Computed values

At the DFT-r2SCAN level, CuS3Sc5Se5 [Cm, #8] (remark: doubtful: the result may have an error that comes from the set-up or the analysis) shows an effective mass of electrons of 0.63 m_e.
According to DFT-HSE06, BiO7Y3 [Cmcm, #63] has a calculated maximum gap around the Fermi energy of 2.805 eV and a calculated ε(lowest unoccupied) − ε(highest occupied) of 2.805 eV.
According to r2SCAN+SOC, Rh2Te [P31m, #157] has a density of states within about 0.4 eV of the Fermi energy of 0.612 states/eV per atom.
At the DFT-PBEsol level, a neutral vacant Si site (Va_Si) (site 1 of 2) in O8ScSi2Ta [I-4, #82] (pure-element reservoirs, 48-atom supercell) shows an E_form of 14.0 eV.